Computed values

When Pd6Cu2Si [P42/mnm, no. 136] is calculated with DFT-r2SCAN, the reflectance (λ = 450 nm) is 55 %, the reflectance (λ = 550 nm) is 61 %, the reflectance (λ = 633 nm) is 63 % and the reflectance (λ = 650 nm) is 63 %. When La2TiRh3P4 [P-4m2, no. 115] is calculated with DFT-r2SCAN, the reflectance (λ = 450 nm) is 42 %, the reflectance (λ = 550 nm) is 51 %, the reflectance (λ = 633 nm) is 47 % and the reflectance (λ = 650 nm) is 45 %. We ran DFT-r2SCAN on LaScIr [Pnma, no. 62] and found that its reflectance (λ = 450 nm) is 42 %, its reflectance (λ = 550 nm) is 45 %, its reflectance (λ = 633 nm) is 47 % and its reflectance (λ = 650 nm) is 48 %. When Zr2Si [I4/mmm, no. 139] is calculated with DFT-r2SCAN, the reflectance (λ = 450 nm) is 49 %, the reflectance (λ = 550 nm) is 55 %, the reflectance (λ = 633 nm) is 56 % and the reflectance (λ = 650 nm) is 56 %. We ran DFT-r2SCAN on CeCoSb2 [P4/nmm, no. 129] and found that its reflectance (λ = 450 nm) is 43 %, its reflectance (λ = 550 nm) is 48 %, its reflectance (λ = 633 nm) is 56 % and its reflectance (λ = 650 nm) is 56 %. When BaPt6Sb4 [I-42m, no. 121] is calculated with DFT-r2SCAN, the reflectance (λ = 450 nm) is 48 %, the reflectance (λ = 550 nm) is 52 %, the reflectance (λ = 633 nm) is 53 % and the reflectance (λ = 650 nm) is 53 %. We ran DFT-r2SCAN on Mg3AgAu2 [P4/mmm, no. 123] and found that its reflectance (λ = 450 nm) is 86 %, its reflectance (λ = 550 nm) is 86 %, its reflectance (λ = 633 nm) is 84 % and its reflectance (λ = 650 nm) is 83 %. When Y2Ni3ZnGa4 [P-4m2] is calculated with DFT-r2SCAN, the reflectance (λ = 450 nm) is 44 %, the reflectance (λ = 550 nm) is 50 %, the reflectance (λ = 633 nm) is 62 % and the reflectance (λ = 650 nm) is 63 %. We ran DFT-r2SCAN on Pd5Zn [Cmmm] and found that its reflectance (λ = 450 nm) is 62 %, its reflectance (λ = 550 nm) is 66 %, its reflectance (λ = 633 nm) is 69 % and its reflectance (λ = 650 nm) is 70 %. When Mo3Al2Si4 [C2, no. 5] is calculated with DFT-r2SCAN, the reflectance (λ = 450 nm) is 47 %, the reflectance (λ = 550 nm) is 46 %, the reflectance (λ = 633 nm) is 46 % and the reflectance (λ = 650 nm) is 46 %. When BaPtAuBi2 [P21/m] is calculated with r²SCAN+rVV10, the reflectance (λ = 450 nm) is 47 %, the reflectance (λ = 550 nm) is 47 %, the reflectance (λ = 633 nm) is 49 % and the reflectance (λ = 650 nm) is 50 %. When Ti4WCo3 [P4/mmm, no. 123] is calculated with DFT-r2SCAN, the reflectance (λ = 450 nm) is 54 %, the reflectance (λ = 550 nm) is 51 %, the reflectance (λ = 633 nm) is 51 % and the reflectance (λ = 650 nm) is 51 %. When Y4SnAsTe2 [P2/m, no. 10] is calculated with r²SCAN+rVV10, the reflectance (λ = 450 nm) is 33 %, the reflectance (λ = 550 nm) is 33 %, the reflectance (λ = 633 nm) is 34 % and the reflectance (λ = 650 nm) is 35 %. We ran DFT-r2SCAN on ScPd4Sn [C2/m, no. 12] and found that its reflectance (λ = 450 nm) is 45 %, its reflectance (λ = 550 nm) is 51 %, its reflectance (λ = 633 nm) is 57 % and its reflectance (λ = 650 nm) is 58 %. When Pd5Cu5Au2 [C2/m, no. 12] is calculated with DFT-r2SCAN, the reflectance (λ = 450 nm) is 54 %, the reflectance (λ = 550 nm) is 60 %, the reflectance (λ = 633 nm) is 63 % and the reflectance (λ = 650 nm) is 64 %. When YAu6Zn6 [P6/mmm, no. 191] is calculated with DFT-r2SCAN, the reflectance (λ = 450 nm) is 63 %, the reflectance (λ = 550 nm) is 71 %, the reflectance (λ = 633 nm) is 74 % and the reflectance (λ = 650 nm) is 75 %. We ran DFT-r2SCAN on Sr2Mg3Ga2 [C2/m, no. 12] and found that its reflectance (λ = 450 nm) is 57 %, its reflectance (λ = 550 nm) is 60 %, its reflectance (λ = 633 nm) is 65 % and its reflectance (λ = 650 nm) is 66 %. We ran DFT-r2SCAN on SrLa2Zn3 [P4/mmm, no. 123] and found that its reflectance (λ = 450 nm) is 60 %, its reflectance (λ = 550 nm) is 61 %, its reflectance (λ = 633 nm) is 59 % and its reflectance (λ = 650 nm) is 60 %. We ran DFT-r2SCAN on CaNi3PdB [P6/mmm, no. 191] and found that its reflectance (λ = 450 nm) is 51 %, its reflectance (λ = 550 nm) is 56 %, its reflectance (λ = 633 nm) is 57 % and its reflectance (λ = 650 nm) is 56 %. We ran DFT-r2SCAN on Hf2CuIn [P4/mmm] and found that its reflectance (λ = 450 nm) is 43 %, its reflectance (λ = 550 nm) is 49 %, its reflectance (λ = 633 nm) is 55 % and its reflectance (λ = 650 nm) is 57 %. We ran DFT-r2SCAN on CoNiCu [P4/nmm, no. 129] and found that its reflectance (λ = 450 nm) is 61 %, its reflectance (λ = 550 nm) is 68 %, its reflectance (λ = 633 nm) is 67 % and its reflectance (λ = 650 nm) is 68 %. When La2PdPt4Si3 [P-4m2, no. 115] is calculated with DFT-r2SCAN, the reflectance (λ = 450 nm) is 45 %, the reflectance (λ = 550 nm) is 50 %, the reflectance (λ = 633 nm) is 49 % and the reflectance (λ = 650 nm) is 49 %. We ran DFT-r2SCAN on ScTiIrZn [F-43m] and found that its reflectance (λ = 450 nm) is 33 %, its reflectance (λ = 550 nm) is 47 %, its reflectance (λ = 633 nm) is 49 % and its reflectance (λ = 650 nm) is 50 %. When Zr3Zn4 [I4/mmm, no. 139] is calculated with DFT-r2SCAN, the reflectance (λ = 450 nm) is 50 %, the reflectance (λ = 550 nm) is 52 %, the reflectance (λ = 633 nm) is 53 % and the reflectance (λ = 650 nm) is 54 %. When MnFeGe [P-62m] is calculated with DFT-r2SCAN, the reflectance (λ = 450 nm) is 52 %, the reflectance (λ = 550 nm) is 57 %, the reflectance (λ = 633 nm) is 57 % and the reflectance (λ = 650 nm) is 57 %. We ran DFT-r2SCAN on Ca3CuGa3Sn2 [P-62m, no. 189] and found that its reflectance (λ = 450 nm) is 58 %, its reflectance (λ = 550 nm) is 63 %, its reflectance (λ = 633 nm) is 66 % and its reflectance (λ = 650 nm) is 66 %. When TaNi6Cu5 [P2/m, no. 10] is calculated with DFT-r2SCAN, the reflectance (λ = 450 nm) is 58 %, the reflectance (λ = 550 nm) is 64 %, the reflectance (λ = 633 nm) is 67 % and the reflectance (λ = 650 nm) is 68 %. We ran r²SCAN+rVV10 on Pb3SnSe4 [P4/mmm, no. 123] and found that its reflectance (λ = 450 nm) is 61 %, its reflectance (λ = 550 nm) is 54 %, its reflectance (λ = 633 nm) is 50 % and its reflectance (λ = 650 nm) is 50 %. We ran DFT-r2SCAN on Mg2Ru5SiP2 [P4/mbm, no. 127] and found that its reflectance (λ = 450 nm) is 43 %, its reflectance (λ = 550 nm) is 43 %, its reflectance (λ = 633 nm) is 41 % and its reflectance (λ = 650 nm) is 41 %. We ran DFT-r2SCAN on Y3Zr4 [P63/m, no. 176] and found that its reflectance (λ = 450 nm) is 59 %, its reflectance (λ = 550 nm) is 60 %, its reflectance (λ = 633 nm) is 57 % and its reflectance (λ = 650 nm) is 57 %. When SrY6Te8 [Fm-3m] is calculated with r²SCAN+rVV10, the reflectance (λ = 450 nm) is 29 %, the reflectance (λ = 550 nm) is 18 %, the reflectance (λ = 633 nm) is 11 % and the reflectance (λ = 650 nm) is 10 %. We ran DFT-r2SCAN on W2MoB [Cmcm, no. 63] and found that its reflectance (λ = 450 nm) is 54 %, its reflectance (λ = 550 nm) is 57 %, its reflectance (λ = 633 nm) is 58 % and its reflectance (λ = 650 nm) is 58 %.